{"compound": "trigonal Br6 Lu1 Na3", "space_group": "P-31c", "method": "r2SCAN+rVV10 shifted to the HSE06 gap", "ordinary-ray index of refraction at a wavelength of 589 nm": 1.79, "refractive index nc at 589 nm": 1.80}
{"compound": "monoclinic Au2 K2 P2 Se6", "space_group": "C2/m", "method": "r2SCAN+rVV10", "elastic tensor component C11 [GPa]": 36.4, "elastic tensor component C12 [GPa]": 15.9, "elastic tensor component C13 [GPa]": 12.9, "elastic tensor component C22 [GPa]": 47.0, "elastic tensor component C23 [GPa]": 6.3, "elastic tensor component C33 [GPa]": 81.1}
{"compound": "tetragonal Fe4 Ga8 Zr1", "space_group": "I4/mmm", "method": "r²SCAN", "magnetization M [μB/atom]": 0.0}
{"compound": "orthorhombic Co1 Ni2 Np1 O8", "space_group": "Cmmm", "method": "r2SCAN+U", "nearest-neighbour bond length d(Co–O) [Å]": 1.85, "nearest-neighbour bond length d(Ni–O) [Å]": 1.94, "nearest-neighbour bond length d(Np–O) [Å]": 1.98}